DFT results

As2LaNi2Sr (space group P-3m1)
functional: r²SCAN
Sr-4d N(E_F) per eV per Sr atom: 0.10
La-5d N(E_F) per eV per La atom: 0.20
La-4f N(E_F) per eV per La atom: 0.044
Ni-3d N(E_F) per eV per Ni atom: 0.43
As-4s N(E_F) per eV per As atom: 0.010
As-4p N(E_F) per eV per As atom: 0.22

Ni3Ti4V (space group P4/mmm)
functional: r²SCAN
Ti-3d N(E_F) per eV per Ti atom: 1.21
V-3d N(E_F) per eV per V atom: 0.89
Ni-3d N(E_F) per eV per Ni atom: 0.69

Al11Fe4 (space group P-1)
functional: r²SCAN
Fe-3d N(E_F) per eV per Fe atom: 0.38
Al-3p N(E_F) per eV per Al atom: 0.092

Ca2GaSi2 (space group C2/m)
functional: r²SCAN
Ca-3d N(E_F) per eV per Ca atom: 0.39
Ga-4s N(E_F) per eV per Ga atom: 0.063
Ga-4p N(E_F) per eV per Ga atom: 0.27
Si-3p N(E_F) per eV per Si atom: 0.29

Au5PdZn4 (space group P4/mmm)
functional: r²SCAN
Pd-4d N(E_F) per eV per Pd atom: 0.39
Au-5d N(E_F) per eV per Au atom: 0.064
Zn-3d N(E_F) per eV per Zn atom: 0.005

PdRh4V3 (space group Pmma)
functional: r²SCAN
V-3d N(E_F) per eV per V atom: 0.71
Rh-4d N(E_F) per eV per Rh atom: 0.48
Pd-4d N(E_F) per eV per Pd atom: 0.39

Y2Pd2In3 (space group C2/m)
functional: r²SCAN
Y-4d N(E_F) per eV per Y atom: 0.96
Pd-4d N(E_F) per eV per Pd atom: 0.19
In-5s N(E_F) per eV per In atom: 0.052
In-5p N(E_F) per eV per In atom: 0.43

Fe3Mn2V4 (space group P-3m1)
functional: r²SCAN
V-3d N(E_F) per eV per V atom: 0.45
Mn-3d N(E_F) per eV per Mn atom: 0.33
Fe-3d N(E_F) per eV per Fe atom: 0.28

Y4NS2 (space group R-3m)
functional: r²SCAN
Y-4d N(E_F) per eV per Y atom: 0.40
N-2p N(E_F) per eV per N atom: 0.053
S-3p N(E_F) per eV per S atom: 0.043

Ge6MgNi6 (space group P6/mmm)
functional: r²SCAN
Ni-3d N(E_F) per eV per Ni atom: 0.67
Ge-4s N(E_F) per eV per Ge atom: 0.11
Ge-4p N(E_F) per eV per Ge atom: 0.35

Fe8Sc3Zr (space group R3m)
functional: r²SCAN
Sc-3d N(E_F) per eV per Sc atom: 0.19
Zr-4d N(E_F) per eV per Zr atom: 0.30
Fe-3d N(E_F) per eV per Fe atom: 0.17

Nb2PdTe6 (space group C2/m)
functional: r2SCAN+rVV10
Pd-4d N(E_F) per eV per Pd atom: 0.094
Nb-4d N(E_F) per eV per Nb atom: 0.49
Te-5s N(E_F) per eV per Te atom: 0.005
Te-5p N(E_F) per eV per Te atom: 0.16

P6Pd20Sr3 (space group Fm-3m)
functional: r²SCAN
Sr-4d N(E_F) per eV per Sr atom: 0.27
Pd-4d N(E_F) per eV per Pd atom: 0.23
P-3p N(E_F) per eV per P atom: 0.35

Al2Cu4HfTi (space group P4/mmm)
functional: r²SCAN
Hf-5d N(E_F) per eV per Hf atom: 0.58
Ti-3d N(E_F) per eV per Ti atom: 1.04
Cu-3d N(E_F) per eV per Cu atom: 0.084
Al-3p N(E_F) per eV per Al atom: 0.18

AsBi3Ni18S16 (space group I4/mmm)
functional: r²SCAN
Bi-6s N(E_F) per eV per Bi atom: 0.032
Bi-6p N(E_F) per eV per Bi atom: 0.27
Ni-3d N(E_F) per eV per Ni atom: 0.30
As-4s N(E_F) per eV per As atom: 0.024
As-4p N(E_F) per eV per As atom: 0.31
S-3p N(E_F) per eV per S atom: 0.16

La2N5NbTa (space group Cmc21)
functional: r²SCAN
La-5d N(E_F) per eV per La atom: 0.20
La-4f N(E_F) per eV per La atom: 0.082
Ta-5d N(E_F) per eV per Ta atom: 0.65
Nb-4d N(E_F) per eV per Nb atom: 0.96
N-2p N(E_F) per eV per N atom: 0.093